Simulation summary

Formula; Symmetry; Case; Functional; Remark; Result
RhZn₇; No. 225; neutral Rh_Zn (next to 12 Zn), in the rhodium-rich limit, using a cell of 32 atoms; vdW-DF-cx; doubtful: it includes the strain energy of another functional's geometry; energy of formation -1.4 eV
Nb₂PtS₆; -; atomically thin sheet; r2SCAN meta-GGA; -; near-Fermi-level density of states (DOS, window half-width ≈ 0.4 eV) 0.132 states/eV per atom
HfMn; No. 227; -; MACE-MPA-0 (machine-learned potential); -; E_form -0.2 eV per atom
S₂Zr; -; vanadium on the zirconium site in a sheet, dopant: V, 6.25%; DFT (PBEsol); -; theoretical E_gap (HOMO-LUMO) 0.090 eV